Computed values

r2SCAN on r2SCAN+rVV10 geometries run on hydroxyl-covered hexagonal La2O3(0001) bearing 10.0 OH groups per square nanometer, surface O atom (bonded to 2 La, and to Hf of the adsorbate; 0.3 Å below the adsorbate-free surface's top heavy atom) beside the adsorbed product of the step O-H* + Hf(NMe2)4 → O-Hf(NMe2)3* + HNMe2, θ = 0.83 nm⁻² (remark: one of several forms of this termination; the surface is metastable, as it has a lower form; the product may have lower forms; a little less sure, as it converged slowly) finished: atoms-in-molecules (AIM) charge on O with the core vacancy present and its charge counted = -0.81 e
r2SCAN on r2SCAN+rVV10 geometries run on pristine Mo(110), O atom (bonded to H and C, and to Mo of the surface) of intact adsorbed BuOH, θ = 0.89 nm⁻² finished: net Bader charge of the oxygen atom in the ground state = -1.25 e, atoms-in-molecules (AIM) charge on O with the core vacancy present and its charge counted = -0.88 e, screening electrons gained by the adsorbate with the core hole (Bader count, which overstates charge transfer) = 0.49
r2SCAN on r2SCAN+rVV10 geometries run on hydroxylated α-cristobalite SiO2(101) (single silanols, 4.9 OH/nm²), surface O atom (bonded to H and Si, and to Ta of the adsorbate; level with the adsorbate-free surface's top heavy atom) beside the adsorbed product of the step O-TaCl4* + SiH4 → O-TaHCl3* + SiH3Cl (earlier: TaCl5 binds at O-H and loses Cl as HCl), θ = 0.61 nm⁻² (remark: the product may have lower forms) finished: net Bader charge of the oxygen atom in the ground state = -1.47 e, atoms-in-molecules (AIM) charge on O with the core vacancy present and its charge counted = -0.90 e
r2SCAN on r2SCAN+rVV10 geometries run on Ge(100)-(2×1) with the dangling bond of every dimer atom saturated by one H, O atom (in ClMoO2; bonded to Mo; one of 2 alike) of the adsorbed product of the step Ge-H* + MoO2Cl2 → Ge-MoO2Cl* + HCl, θ = 0.78 nm⁻² (remark: the product may have lower forms) finished: net Bader charge of the oxygen atom in the ground state = -0.82 e
r2SCAN on r2SCAN+rVV10 geometries run on OH-terminated m-HfO2(-111) (terminal OH: 2.3 nm⁻², bridging OH: 2.3 nm⁻²), surface O atom (bonded to 3 Hf, and to Hf of the adsorbate; 1.3 Å below the adsorbate-free surface's top heavy atom) beside intact adsorbed HfBr4, θ = 0.76 nm⁻² (remark: at best metastable, as a reacted form is lower; a bond of the surface opens) finished: net Bader charge of the oxygen atom in the ground state = -1.38 e, atoms-in-molecules (AIM) charge on O with the core vacancy present and its charge counted = -0.84 e
DFT (r2SCAN) run on monoclinic zirconium dioxide (space group P2_1/c), O interstitial, q = 0, 3-fold coordinated O site, host O–Zr bond lengths 2.05–2.16 Å finished: average partial charge from Bader analysis of 2 oxygen atoms 2.6 Å away from the defect center = -1.35 e, average partial charge from Bader analysis of 2 oxygen atoms 2.7 Å away from the defect center = -1.30 e, average partial charge from Bader analysis of 2 oxygen atoms 2.9 Å away from the defect center = -1.35 e, Bader charge on a single Zr atom at 3.1 Å from the defect centre = 2.66 e, Bader charge on a single O atom at 3.1 Å from the defect centre = -1.36 e, Bader charge on a single Zr atom at 3.2 Å from the defect centre = 2.66 e
DFT (r2SCAN) run on α-Al2O3 (space group R-3c), Ge on Al's site next to interstitial H, charge 0 finished: average partial charge from Bader analysis of 3 oxygen atoms 1.9 Å away from the defect center = -1.59 e, average partial charge from Bader analysis of 3 oxygen atoms 2.6 Å away from the defect center = -1.58 e, average partial charge from Bader analysis of 3 oxygen atoms 2.7 Å away from the defect center = -1.68 e, average partial charge from Bader analysis of 4 aluminum atoms 2.9 Å away from the defect center = 2.52 e, Bader charge on a single Al atom at 3.5 Å from the defect centre = 2.52 e, average partial charge from Bader analysis of 2 oxygen atoms 4.2 Å away from the defect center = -1.68 e
r2SCAN on r2SCAN+rVV10 geometries run on O/TiN(111) (1 ML in bulk-continuation N sites, 1/3 of the O present as OH), O atom (in CH3O3S, which has no bond to the surface; bonded to S; accepting an H bond from O; one of 3 alike) of reacted MeSO3H (split into CH3O3S (with no bond to the surface) and H (on O)), θ = 1.08 nm⁻² (remark: an idealized termination; other products may be lower) finished: net Bader charge of the oxygen atom in the ground state = -1.35 e, initial-state ΔBE(O 1s) range across like atoms (max − min) = 0.32 eV
r2SCAN on r2SCAN+rVV10 geometries run on clean (0001) surface of β-Si3N4, O atom (bonded to H and C) of intact adsorbed acetic acid, θ = 0.67 nm⁻² (remark: the surface is metastable, as it has a lower form; at best metastable, as a reacted form is lower) finished: net Bader charge of the oxygen atom in the ground state = -1.20 e, atoms-in-molecules (AIM) charge on O with the core vacancy present and its charge counted = -0.91 e, screening electrons gained by the adsorbate with the core hole (Bader count, which overstates charge transfer) = 0.29
r2SCAN on r2SCAN+rVV10 geometries run on bare GaAs(110), O atom (bonded to H and C, and to Ga of the surface) of intact adsorbed MeOH, coverage 0.74 per nm² finished: net Bader charge of the oxygen atom in the ground state = -1.25 e, atoms-in-molecules (AIM) charge on O with the core vacancy present and its charge counted = -0.81 e, screening electrons gained by the adsorbate with the core hole (Bader count, which overstates charge transfer) = 0.28
DFT (r2SCAN) run on IGZO (space group P2/m), Al–O defect pair (Al_Ga–O_i), +2 charge state, Ga and Zn arranged in ordered rows finished: net Bader charge of one oxygen atom located 1.2 Å from the center of the defect, for the lower-valued of 2 kinds of site there = -0.77 e, Bader charge of one O atom 1.2 Å from the defect center (higher value of the 2 types at that distance) = -0.17 e, Bader charge on a single O atom at 1.3 Å from the defect centre = -0.72 e, Bader charge on a single O atom at 2.2 Å from the defect centre = -1.44 e, Bader charge on a single O atom at 2.5 Å from the defect centre = -1.44 e, Bader charge on a single O atom at 2.8 Å from the defect centre = -1.42 e
DFT (r2SCAN) run on bixbyite In2O3 (space group Ia-3), interstitial O, charge +2 finished: Bader charge on a single O atom at 2.7 Å from the defect centre = -1.26 e, Bader charge on a single O atom at 2.8 Å from the defect centre = -1.27 e, average partial charge from Bader analysis of 2 indium atoms 2.8 Å away from the defect center = 1.94 e, Bader charge on a single In atom at 2.9 Å from the defect centre = 1.93 e, Bader charge on a single In atom at 3.1 Å from the defect centre = 1.93 e, Bader charge on a single O atom at 3.1 Å from the defect centre = -1.27 e